{"compound": "O3* → O2* + O* on Ir(111) already carrying 2.9 × 10¹⁴ PF3/cm²", "system": "lateral cell area: 1.03 nm²", "method": "harmonic transition-state theory on rev-vdW-DF2", "remark": "this method missed its lab check on clean surfaces' barriers; a stray imaginary mode, so a lower structure may lie near; an adsorbed state may be short-lived; it may split as it lands; no saddle, as the path falls straight to the products", "log10 of the forward rate constant in s⁻¹ at 200 °C": 12.4, "log10 of the forward rate constant in s⁻¹ at 300 °C": 12.3, "log10 of the forward rate constant in s⁻¹ at 400 °C": 12.3}
{"compound": "amorphous InGaZnO_x (In/Ga/Zn molar ratio 2/3/1)", "system": "O atom (bonded to 1 In and 2 Ga at 1.88 to 2.15 Å), non-defective cell, melt-quench realization 8", "method": "HSE06 on r²SCAN geometries", "remark": "such values missed their lab check; a learned potential made the glass", "C_Q(¹⁷O) [MHz]": 5.67}
{"compound": "rutile TiO2", "space_group": "P42/mnm", "system": "Ni on Ti's site, net spin 1 μB at charge +1 and 0 μB at charge 0", "method": "HISS", "remark": "one charge is never the lowest (negative U); the spin is unsure; the same atoms are lower as another defect; depends on the cell's size", "total mass-weighted distortion ΔQ (+1/0) [amu^½ Å]": 2.91, "largest atomic displacement between the +1 and 0 charge states [Å]": 0.25}
{"compound": "gaseous Rh(NH2)2Cl3", "method": "ωB97X-D3(BJ)", "μ_tot [D]": 4.06}
{"compound": "gas-phase abstraction pathway from RhCl3 + GeH3 to RhCl2 + GeH3Cl", "method": "transition-state theory with Eckart tunneling on ωB97M-V//ωB97X-D3(BJ)", "remark": "not checked against measurements; in ωB97M-V at 300 °C it's limited by collisions, so only an upper bound; a ground state's spin is unsure; needs a change of spin, so may be far slower; overstated, as the saddle lies below the reactants", "log10 of the reaction probability per collision (100 °C, doublet path, high-pressure limit)": 0.0, "log10 of the reaction probability per collision (200 °C, doublet path, high-pressure limit)": 0.0, "log10 of the reaction probability per collision (300 °C, doublet path, high-pressure limit)": 0.0, "log10 of the reaction probability per collision (400 °C, doublet path, high-pressure limit)": 0.0}
{"compound": "a shorted capacitor of polar (Pca21) ZrO2 (001) between Mo(110) electrodes", "system": "8 cation planes thick, bcc Mo strained to fit the film, abrupt single-domain model, polarization counted from cubic fluorite, with 1/2 O added and 1/2 H added for each outermost cation at its top interface, polarized toward the top interface", "method": "PBEsol on r²SCAN+rVV10 geometries", "remark": "not checked against measurements", "electron barrier shift ΔΦe at the upper interface (nonstoichiometric minus stoichiometric) [eV]": -0.04}
{"compound": "amorphous InGaZnO_x (In/Ga/Zn molar ratio 1/1/2)", "system": "O atom (of a hydroxyl; neighbours Zn at 2.08 Å (which has 4 O), Zn at 2.11 Å (4 O), In at 2.13 Å (5 O); H at 0.988 Å; 0.99 Å from the defect) at interstitial H (charge +1; as a hydroxyl; nearest metals Zn at 2.4 Å, Zn at 2.6 Å, Ga at 2.6 Å, In at 2.8 Å and Ga at 2.8 Å), 1 eV line broadening, absolute energy scale set by the measured peak of ZnO", "method": "r²SCAN with a full core hole", "remark": "such values missed their lab check; a learned potential made the glass", "leading-edge position of the O K-edge XAS at σ_abs = 0.25 Mb [eV]": 533.31, "spectral centroid Ec of the oxygen K-edge absorption in the range 528 to 548 eV [eV]": 539.52, "O K-edge NEXAFS peak energy (sole peak) [eV]": 539.0}
{"compound": "interstitial F near the a-HfO2/a-InGaZn4O7 interface", "system": "4.6 Å into the amorphous HfO2 from interface 1, bonded to 2 Hf at charge +1, bonded to 3 Hf at charge -1, Fermi level at the VBM of amorphous InGaZn4O7, against F2 molecules", "method": "r²SCAN", "remark": "one site in one model; includes a wider rearrangement of the stack; its depth differs with its charge; not checked against measurements", "formation energy of the +1 charge state [eV]": -2.31}
{"compound": "Pd atom dissolved interstitially in amorphous Ta50C25N25", "system": "atom relaxed after insertion at the largest voids, unweighted mean over sites", "method": "RPBE on r²SCAN geometries", "remark": "the same calculation in r2SCAN missed its lab check; a learned potential made the glass; the glass settled further at some sites; single hops understate the barrier to diffusion", "Em of the easiest single hop [eV]": 1.64, "dissolution energy at the saddle point of the lowest-barrier hop, relative to bulk Pd [eV]": 2.10}
{"compound": "α-quartz SiO2(10-10) with 7.6 vicinal silanols per nm²", "system": "ordered monolayer of the silanetriol C10H7F17O3Si (O-H* + R-Si(OH)3 → O-Si(OH)2R* + H2O, R = 1H,1H,2H,2H-perfluorodecyl), 2.55 molecules per nm², 2 per cell", "method": "rev-vdW-DF2", "remark": "this kind of calculation missed its lab check; the silanes aren't cross-linked", "height of the monolayer's topmost atom above that of the uncoated surface, excluding hydrogen atoms [Å]": 11.8}
{"compound": "the reaction TiCpCl3(g) + 7/2 SiH3CH3(g) → TiSi2(s) + 3/2 SiCl2(g) + 17/4 C2H2(g) + 35/4 H2(g)", "method": "CCSD(T) with measured sublimation enthalpies and rev-vdW-DF2's formation energy of the solid", "ΔrH(298 K) [eV]": 13.10}
{"compound": "amorphous InGaZnO_x (In/Ga/Zn molar ratio 3/1/1)", "system": "O atom (neighbours Zn at 2.10 Å (which has 4 O), In at 2.10 Å (5 O), In at 2.18 Å (5 O), In at 2.24 Å (6 O)), sample 5, generated by quenching, no defect introduced, smeared by 1 eV, energy axis anchored to the peak position measured for ZnO", "method": "r²SCAN with a full core hole", "remark": "not checked against measurements; a learned potential made the glass", "cross section at the 1st of 4 maxima in the O K-edge NEXAFS spectrum [Mb]": 1.01, "absolute height of the 2nd of 4 peaks in the oxygen K-edge absorption spectrum [Mb]": 0.71, "O K-edge XANES peak cross-section (peak 3 of 4) [Mb]": 0.71, "O K-edge absorption cross section at the 4th of 4 peaks [Mb]": 0.49}
{"compound": "diffusion of the interstitial B in bulk CsCl-type RuAl", "method": "r²SCAN", "remark": "not checked against measurements", "migration energy barrier [eV]": 1.38}
{"compound": "interstitial O in amorphous In-Zn-O with an In/Zn atomic ratio of 1/2", "system": "mean value over the sites", "method": "HSE", "remark": "a learned potential made the glass; not checked against measurements; it may sooner change its charge at some sites; a lower hop is often missed", "lowest single-hop barrier (charge -2, the spare oxide ion moves on) [eV]": 0.81}
{"compound": "normal Si-Si bond with an extra H atom near the interface of SiO2 on the (001) face of relaxed Si0.5Ge0.5", "system": "distance from interface 2 into the Si0.5Ge0.5: 0.7 Å", "method": "HSE", "remark": "one site in one model; the passivant doesn't stay bonded at the defect; not checked against measurements", "BE w.r.t. free H atom (positive = bound, EF at Si0.5Ge0.5 CB edge) [eV]": 1.57}
{"compound": "diamond (C)", "system": "Ir at a substitutional site (IrC), charge 0, spin 1/2, about C3v symmetry, nucleus: Ir with 12 C at 1.84 to 2.58 Å, part of the defect and with the most spin", "method": "HSE", "remark": "transition-metal guests' couplings missed their lab check; much of the isotropic part may be the PAW potential's error; the PAW potential made test molecules' isotropic parts too large; the orbital term is left out, and may be large; the isotropic part lacks core polarization; in a test radical the isotropic part was over 25% off the all-electron value", "smallest-magnitude principal component of the Ir-193 HFC tensor [MHz]": -50.0, "¹⁹³Ir A-tensor principal component (middle by magnitude) [MHz]": -50.0, "largest-magnitude principal component of the Ir-193 HFC tensor [MHz]": 109}